First-principles data

[HSE06+BSE] ordered Cs0.5K0.5BeBr3 (space group Cm), +1.5% biaxial strain in the (100) plane: binding energy of the lowest direct exciton = 0.713 eV, refractive index at 589 nm with excitons = 1.849
[r2SCAN meta-GGA] ordered Cd0.8Mg0.2S0.8Se0.2 (space group R3m): volume = 25.5 Å³ per atom
[PET-OMAD-S (machine-learned potential)] ordered Na0.5Cs0.5SrCl3 (space group R3): elastic constant C44 = 9.48 GPa, Poisson's ratio (Hill average) = 0.342, longitudinal speed of sound in a polycrystal = 3.294 km/s, transverse speed of sound in a polycrystal = 1.614 km/s, elastic Debye temperature = 169.6 K
[LDA (VWN)] ordered In0.5Al0.5P0.75As0.25 (space group P3m1), on the lattice of Ga2Al2P3As: calculated smallest direct gap = 1.313 eV